Calculated properties

* cubic Y-Ni-Al compound Y₃Ni₆Al₂ [Im3̄m, no. 229], r²SCAN geometry: HSE06 + Boltzmann transport with a constant mean free path (remark: not checked against measurements) transverse orbital magnetoresistance ratio averaged over three axes for field times mean free path of 100 T nm 4.4 %, transverse orbital magnetoresistance ratio averaged over three axes for field times mean free path of 1000 T nm 74 %, longitudinal orbital magnetoresistance Δρ/ρ at Bℓ = 100 T nm, averaged over three axes 2.7 %, longitudinal orbital magnetoresistance Δρ/ρ at Bℓ = 1000 T nm, averaged over three axes 36 %
* tetragonal Pd₅TlP (palladium thallium phosphide) [P4/mmm, no. 123], r²SCAN geometry: r2SCAN + SOC + Boltzmann transport with a constant mean free path (remark: not checked against measurements) transverse orbital magnetoresistance ratio averaged over three axes for field times mean free path of 100 T nm 0.96 %, transverse orbital magnetoresistance ratio averaged over three axes for field times mean free path of 1000 T nm 39 %, longitudinal orbital magnetoresistance Δρ/ρ at Bℓ = 100 T nm, averaged over three axes 0.26 %, longitudinal orbital magnetoresistance Δρ/ρ at Bℓ = 1000 T nm, averaged over three axes 10 %
* hexagonal Mo-Al compound MoAl₅ [P6₃22, no. 182], r²SCAN geometry: r2SCAN + SOC + Boltzmann transport with a constant mean free path (remark: not checked against measurements) transverse orbital magnetoresistance ratio averaged over three axes for field times mean free path of 100 T nm 1.8 %, transverse orbital magnetoresistance ratio averaged over three axes for field times mean free path of 1000 T nm 40 %, longitudinal orbital magnetoresistance Δρ/ρ at Bℓ = 100 T nm, averaged over three axes 0.17 %, longitudinal orbital magnetoresistance Δρ/ρ at Bℓ = 1000 T nm, averaged over three axes 5.1 %
* hexagonal Laves phase Ir₂Mg, r²SCAN geometry: r2SCAN + SOC + Boltzmann transport with a constant mean free path (remark: not checked against measurements) transverse orbital magnetoresistance ratio averaged over three axes for field times mean free path of 100 T nm 0.72 %, transverse orbital magnetoresistance ratio averaged over three axes for field times mean free path of 1000 T nm 28 %, longitudinal orbital magnetoresistance Δρ/ρ at Bℓ = 100 T nm, averaged over three axes 0.22 %, longitudinal orbital magnetoresistance Δρ/ρ at Bℓ = 1000 T nm, averaged over three axes 8.5 %
* cubic La₃TlC (lanthanum thallium carbide) [Pm3̄m, no. 221], r²SCAN geometry: PBEsol + Boltzmann transport with a constant mean free path (remark: not checked against measurements) transverse orbital magnetoresistance ratio averaged over three axes for field times mean free path of 100 T nm 3.7 %, transverse orbital magnetoresistance ratio averaged over three axes for field times mean free path of 1000 T nm 77 %, longitudinal orbital magnetoresistance Δρ/ρ at Bℓ = 100 T nm, averaged over three axes 1.8 %, longitudinal orbital magnetoresistance Δρ/ρ at Bℓ = 1000 T nm, averaged over three axes 18 %
* NbBe2 [Fd-3m], r2SCAN structure: PBEsol + Boltzmann transport with a constant mean free path (remark: not checked against measurements) transverse orbital magnetoresistance ratio averaged over three axes for field times mean free path of 100 T nm 2.3 %, transverse orbital magnetoresistance ratio averaged over three axes for field times mean free path of 1000 T nm 59 %, longitudinal orbital magnetoresistance Δρ/ρ at Bℓ = 100 T nm, averaged over three axes 1.1 %, longitudinal orbital magnetoresistance Δρ/ρ at Bℓ = 1000 T nm, averaged over three axes 16 %
* Cu3Au-type Au₃Li, r²SCAN geometry: PBEsol + Boltzmann transport with a constant mean free path (remark: not checked against measurements) transverse orbital magnetoresistance ratio averaged over three axes for field times mean free path of 100 T nm 2.8 %, transverse orbital magnetoresistance ratio averaged over three axes for field times mean free path of 1000 T nm 56 %, longitudinal orbital magnetoresistance Δρ/ρ at Bℓ = 100 T nm, averaged over three axes 0.55 %, longitudinal orbital magnetoresistance Δρ/ρ at Bℓ = 1000 T nm, averaged over three axes 13 %
* orthorhombic K-Au-Sn compound KAu₃Sn₃ [Pmmn, no. 59], crystal structure from r²SCAN, cell edges a, b, c in order of increasing length: r2SCAN + Boltzmann transport with a constant mean free path (remark: not checked against measurements) transverse orbital magnetoresistance ratio averaged over three axes for field times mean free path of 100 T nm 2.9 %, transverse orbital magnetoresistance ratio averaged over three axes for field times mean free path of 1000 T nm 61 %, longitudinal orbital magnetoresistance Δρ/ρ at Bℓ = 100 T nm, averaged over three axes 1.6 %, longitudinal orbital magnetoresistance Δρ/ρ at Bℓ = 1000 T nm, averaged over three axes 26 %
* Ba3Ge2N2 [P21/m], r2SCAN structure, axes b < a < c: r2SCAN + Boltzmann transport with a constant mean free path (remark: not checked against measurements; without dispersion, so weakly bound layers or chains may lie too far apart) transverse orbital magnetoresistance ratio averaged over three axes for field times mean free path of 100 T nm 1.3 %, transverse orbital magnetoresistance ratio averaged over three axes for field times mean free path of 1000 T nm 65 %, longitudinal orbital magnetoresistance Δρ/ρ at Bℓ = 100 T nm, averaged over three axes 1.5 %, longitudinal orbital magnetoresistance Δρ/ρ at Bℓ = 1000 T nm, averaged over three axes 54 %
* orthorhombic NiSi (nickel monosilicide) [Pmmn, no. 59], crystal structure from r²SCAN, cell edges a, b, c in order of increasing length: r2SCAN + Boltzmann transport with a constant mean free path (remark: not checked against measurements) transverse orbital magnetoresistance ratio averaged over three axes for field times mean free path of 100 T nm 0.73 %, transverse orbital magnetoresistance ratio averaged over three axes for field times mean free path of 1000 T nm 30 %, longitudinal orbital magnetoresistance Δρ/ρ at Bℓ = 100 T nm, averaged over three axes 0.41 %, longitudinal orbital magnetoresistance Δρ/ρ at Bℓ = 1000 T nm, averaged over three axes 13 %
* tetragonal Ta₂B (ditantalum boride) [I4/mcm, no. 140], r²SCAN geometry: HSE06 + Boltzmann transport with a constant mean free path (remark: not checked against measurements; the lattice has imaginary phonons at 295 K in one or more functionals) transverse orbital magnetoresistance ratio averaged over three axes for field times mean free path of 100 T nm 1.1 %, transverse orbital magnetoresistance ratio averaged over three axes for field times mean free path of 1000 T nm 31 %, longitudinal orbital magnetoresistance Δρ/ρ at Bℓ = 100 T nm, averaged over three axes 0.87 %, longitudinal orbital magnetoresistance Δρ/ρ at Bℓ = 1000 T nm, averaged over three axes 24 %
* orthorhombic Re₃B (rhenium boride) [Cmcm, no. 63], r2SCAN-relaxed structure, a < c < b: HSE06 + Boltzmann transport with a constant mean free path (remark: not checked against measurements) transverse orbital magnetoresistance ratio averaged over three axes for field times mean free path of 100 T nm 2.2 %, transverse orbital magnetoresistance ratio averaged over three axes for field times mean free path of 1000 T nm 38 %, longitudinal orbital magnetoresistance Δρ/ρ at Bℓ = 100 T nm, averaged over three axes 1.2 %, longitudinal orbital magnetoresistance Δρ/ρ at Bℓ = 1000 T nm, averaged over three axes 17 %
* Bi2Te3-type indium(III) telluride, r²SCAN geometry: LAK + Boltzmann transport with a constant mean free path (remark: not checked against measurements; without dispersion, so weakly bound layers or chains may lie too far apart) transverse orbital magnetoresistance ratio averaged over three axes for field times mean free path of 100 T nm 1.6 %, transverse orbital magnetoresistance ratio averaged over three axes for field times mean free path of 1000 T nm 89 %, longitudinal orbital magnetoresistance Δρ/ρ at Bℓ = 100 T nm, averaged over three axes 0.49 %, longitudinal orbital magnetoresistance Δρ/ρ at Bℓ = 1000 T nm, averaged over three axes 15 %
* tetragonal SrSnP (strontium tin phosphide) [P4/nmm, no. 129], r²SCAN geometry: r2SCAN + SOC + Boltzmann transport with a constant mean free path (remark: not checked against measurements; without dispersion, so weakly bound layers or chains may lie too far apart) transverse orbital magnetoresistance ratio averaged over three axes for field times mean free path of 100 T nm 0.55 %, transverse orbital magnetoresistance ratio averaged over three axes for field times mean free path of 1000 T nm 18 %, longitudinal orbital magnetoresistance Δρ/ρ at Bℓ = 100 T nm, averaged over three axes 0.12 %, longitudinal orbital magnetoresistance Δρ/ρ at Bℓ = 1000 T nm, averaged over three axes 4.0 %
* monoclinic Ca₂Ir₂Si (calcium iridium silicide) [C2/c, no. 15], r2SCAN-relaxed structure, b < c < a: LAK + Boltzmann transport with a constant mean free path (remark: not checked against measurements) transverse orbital magnetoresistance ratio averaged over three axes for field times mean free path of 100 T nm 1.8 %, transverse orbital magnetoresistance ratio averaged over three axes for field times mean free path of 1000 T nm 48 %, longitudinal orbital magnetoresistance Δρ/ρ at Bℓ = 100 T nm, averaged over three axes 0.88 %, longitudinal orbital magnetoresistance Δρ/ρ at Bℓ = 1000 T nm, averaged over three axes 25 %
* orthorhombic TaNi₂Te₂ (tantalum nickel telluride) [Pnma, no. 62], geometry optimized at the r²SCAN level, axis convention b < a < c: LAK + Boltzmann transport with a constant mean free path (remark: not checked against measurements; without dispersion, so weakly bound layers or chains may lie too far apart) transverse orbital magnetoresistance ratio averaged over three axes for field times mean free path of 100 T nm 1.1 %, transverse orbital magnetoresistance ratio averaged over three axes for field times mean free path of 1000 T nm 48 %, longitudinal orbital magnetoresistance Δρ/ρ at Bℓ = 100 T nm, averaged over three axes 0.64 %, longitudinal orbital magnetoresistance Δρ/ρ at Bℓ = 1000 T nm, averaged over three axes 13 %
* Cr3Si-type Nb₃Sb, r²SCAN geometry: PBEsol + Boltzmann transport with a constant mean free path (remark: not checked against measurements) transverse orbital magnetoresistance ratio averaged over three axes for field times mean free path of 100 T nm 4.9 %, transverse orbital magnetoresistance ratio averaged over three axes for field times mean free path of 1000 T nm 96 %, longitudinal orbital magnetoresistance Δρ/ρ at Bℓ = 100 T nm, averaged over three axes 1.3 %, longitudinal orbital magnetoresistance Δρ/ρ at Bℓ = 1000 T nm, averaged over three axes 13 %
* orthorhombic TiCuSi (titanium copper silicide) [Pnma, no. 62], geometry optimized at the r²SCAN level, axis convention b < a < c: HSE06 + Boltzmann transport with a constant mean free path (remark: not checked against measurements) transverse orbital magnetoresistance ratio averaged over three axes for field times mean free path of 100 T nm 1.6 %, transverse orbital magnetoresistance ratio averaged over three axes for field times mean free path of 1000 T nm 47 %, longitudinal orbital magnetoresistance Δρ/ρ at Bℓ = 100 T nm, averaged over three axes 1.1 %, longitudinal orbital magnetoresistance Δρ/ρ at Bℓ = 1000 T nm, averaged over three axes 29 %
* L12 Pd₃Sc [Pm3̄m, no. 221], r²SCAN geometry: PBEsol + Boltzmann transport with a constant mean free path (remark: not checked against measurements) transverse orbital magnetoresistance ratio averaged over three axes for field times mean free path of 100 T nm 1.0 %, transverse orbital magnetoresistance ratio averaged over three axes for field times mean free path of 1000 T nm 28 %, longitudinal orbital magnetoresistance Δρ/ρ at Bℓ = 100 T nm, averaged over three axes 0.46 %, longitudinal orbital magnetoresistance Δρ/ρ at Bℓ = 1000 T nm, averaged over three axes 11 %
* θ-CuGa2 [P4/mmm], r2SCAN structure: r2SCAN + SOC + Boltzmann transport with a constant mean free path (remark: not checked against measurements) transverse orbital magnetoresistance ratio averaged over three axes for field times mean free path of 100 T nm 0.83 %, transverse orbital magnetoresistance ratio averaged over three axes for field times mean free path of 1000 T nm 32 %, longitudinal orbital magnetoresistance Δρ/ρ at Bℓ = 100 T nm, averaged over three axes 0.31 %, longitudinal orbital magnetoresistance Δρ/ρ at Bℓ = 1000 T nm, averaged over three axes 11 %
* orthorhombic VCoB₃ (vanadium cobalt boride) [Cmcm, no. 63], r²SCAN meta-GGA geometry, axes labelled b, a, c from longest to shortest: LAK + Boltzmann transport with a constant mean free path (remark: not checked against measurements) transverse orbital magnetoresistance ratio averaged over three axes for field times mean free path of 100 T nm 0.98 %, transverse orbital magnetoresistance ratio averaged over three axes for field times mean free path of 1000 T nm 31 %, longitudinal orbital magnetoresistance Δρ/ρ at Bℓ = 100 T nm, averaged over three axes 0.42 %, longitudinal orbital magnetoresistance Δρ/ρ at Bℓ = 1000 T nm, averaged over three axes 11 %
* tetragonal HfNi₂Si₂ (hafnium nickel silicide) [I4/mmm, no. 139], r²SCAN geometry: HSE06 + Boltzmann transport with a constant mean free path (remark: not checked against measurements) transverse orbital magnetoresistance ratio averaged over three axes for field times mean free path of 100 T nm 0.70 %, transverse orbital magnetoresistance ratio averaged over three axes for field times mean free path of 1000 T nm 23 %, longitudinal orbital magnetoresistance Δρ/ρ at Bℓ = 100 T nm, averaged over three axes 0.31 %, longitudinal orbital magnetoresistance Δρ/ρ at Bℓ = 1000 T nm, averaged over three axes 15 %
* tetragonal Ba-Pb compound Ba₅Pb₃ [I4/mcm, no. 140], r²SCAN geometry: r2SCAN + SOC + Boltzmann transport with a constant mean free path (remark: not checked against measurements; the structure isn't fully relaxed) transverse orbital magnetoresistance ratio averaged over three axes for field times mean free path of 100 T nm 1.3 %, transverse orbital magnetoresistance ratio averaged over three axes for field times mean free path of 1000 T nm 76 %, longitudinal orbital magnetoresistance Δρ/ρ at Bℓ = 100 T nm, averaged over three axes 0.12 %, longitudinal orbital magnetoresistance Δρ/ρ at Bℓ = 1000 T nm, averaged over three axes 2.2 %
* CsCl-type MgRh, r²SCAN geometry: LAK + Boltzmann transport with a constant mean free path (remark: not checked against measurements) transverse orbital magnetoresistance ratio averaged over three axes for field times mean free path of 100 T nm 0.35 %, transverse orbital magnetoresistance ratio averaged over three axes for field times mean free path of 1000 T nm 17 %, longitudinal orbital magnetoresistance Δρ/ρ at Bℓ = 100 T nm, averaged over three axes 0.060 %, longitudinal orbital magnetoresistance Δρ/ρ at Bℓ = 1000 T nm, averaged over three axes 2.1 %
* LiIn [Fd-3m], r2SCAN structure: HSE06 + Boltzmann transport with a constant mean free path (remark: not checked against measurements; the lattice has imaginary phonons at 295 K in one or more functionals) transverse orbital magnetoresistance ratio averaged over three axes for field times mean free path of 100 T nm 4.5 %, transverse orbital magnetoresistance ratio averaged over three axes for field times mean free path of 1000 T nm 140 %, longitudinal orbital magnetoresistance Δρ/ρ at Bℓ = 100 T nm, averaged over three axes 2.6 %, longitudinal orbital magnetoresistance Δρ/ρ at Bℓ = 1000 T nm, averaged over three axes 55 %
* tetragonal YRu₂P₂ (yttrium ruthenium phosphide) [I4/mmm, no. 139], r²SCAN geometry: r2SCAN + SOC + Boltzmann transport with a constant mean free path (remark: not checked against measurements) transverse orbital magnetoresistance ratio averaged over three axes for field times mean free path of 100 T nm 0.73 %, transverse orbital magnetoresistance ratio averaged over three axes for field times mean free path of 1000 T nm 17 %, longitudinal orbital magnetoresistance Δρ/ρ at Bℓ = 100 T nm, averaged over three axes 0.43 %, longitudinal orbital magnetoresistance Δρ/ρ at Bℓ = 1000 T nm, averaged over three axes 10 %
* monoclinic cobalt monogermanide [C2/m, no. 12], r2SCAN-relaxed structure, b < c < a: r2SCAN + SOC + Boltzmann transport with a constant mean free path (remark: not checked against measurements) transverse orbital magnetoresistance ratio averaged over three axes for field times mean free path of 100 T nm 0.60 %, transverse orbital magnetoresistance ratio averaged over three axes for field times mean free path of 1000 T nm 20 %, longitudinal orbital magnetoresistance Δρ/ρ at Bℓ = 100 T nm, averaged over three axes 0.32 %, longitudinal orbital magnetoresistance Δρ/ρ at Bℓ = 1000 T nm, averaged over three axes 11 %
* MgZn2-type CaCd₂, r²SCAN geometry: LAK + Boltzmann transport with a constant mean free path (remark: not checked against measurements) transverse orbital magnetoresistance ratio averaged over three axes for field times mean free path of 100 T nm 4.6 %, transverse orbital magnetoresistance ratio averaged over three axes for field times mean free path of 1000 T nm 82 %, longitudinal orbital magnetoresistance Δρ/ρ at Bℓ = 100 T nm, averaged over three axes 2.0 %, longitudinal orbital magnetoresistance Δρ/ρ at Bℓ = 1000 T nm, averaged over three axes 24 %
* orthorhombic BiReO₄ (bismuth rhenium oxide) [Cmcm, no. 63], r2SCAN-relaxed structure, a < c < b: LAK + Boltzmann transport with a constant mean free path (remark: not checked against measurements) transverse orbital magnetoresistance ratio averaged over three axes for field times mean free path of 100 T nm 0.73 %, transverse orbital magnetoresistance ratio averaged over three axes for field times mean free path of 1000 T nm 27 %, longitudinal orbital magnetoresistance Δρ/ρ at Bℓ = 100 T nm, averaged over three axes 0.68 %, longitudinal orbital magnetoresistance Δρ/ρ at Bℓ = 1000 T nm, averaged over three axes 11 %
* hexagonal TiReSi (titanium rhenium silicide) [P6̄2m, no. 189], r²SCAN geometry: PBEsol + Boltzmann transport with a constant mean free path (remark: not checked against measurements) transverse orbital magnetoresistance ratio averaged over three axes for field times mean free path of 100 T nm 1.0 %, transverse orbital magnetoresistance ratio averaged over three axes for field times mean free path of 1000 T nm 38 %, longitudinal orbital magnetoresistance Δρ/ρ at Bℓ = 100 T nm, averaged over three axes 0.65 %, longitudinal orbital magnetoresistance Δρ/ρ at Bℓ = 1000 T nm, averaged over three axes 16 %
* orthorhombic Sr₂Pd₃P₃ (strontium palladium phosphide) [Immm, no. 71], crystal structure from r²SCAN, cell edges a, b, c in order of increasing length: HSE06 + Boltzmann transport with a constant mean free path (remark: not checked against measurements) transverse orbital magnetoresistance ratio averaged over three axes for field times mean free path of 100 T nm 4.0 %, transverse orbital magnetoresistance ratio averaged over three axes for field times mean free path of 1000 T nm 96 %, longitudinal orbital magnetoresistance Δρ/ρ at Bℓ = 100 T nm, averaged over three axes 1.9 %, longitudinal orbital magnetoresistance Δρ/ρ at Bℓ = 1000 T nm, averaged over three axes 38 %
* orthorhombic Rb-Au compound Rb₃Au₇ [Cmmm, no. 65], r2SCAN-relaxed structure, a < c < b: LAK + Boltzmann transport with a constant mean free path (remark: not checked against measurements) transverse orbital magnetoresistance ratio averaged over three axes for field times mean free path of 100 T nm 2.0 %, transverse orbital magnetoresistance ratio averaged over three axes for field times mean free path of 1000 T nm 59 %, longitudinal orbital magnetoresistance Δρ/ρ at Bℓ = 100 T nm, averaged over three axes 0.78 %, longitudinal orbital magnetoresistance Δρ/ρ at Bℓ = 1000 T nm, averaged over three axes 16 %